r2SCAN run on thortveitite-type Cd2As2O7 (C2/m) finished: mean Bader basin volume (Cd) = 15.1 Å³, mean Bader basin volume (As) = 7.5 Å³, mean Bader basin volume (O) = 15.2 Å³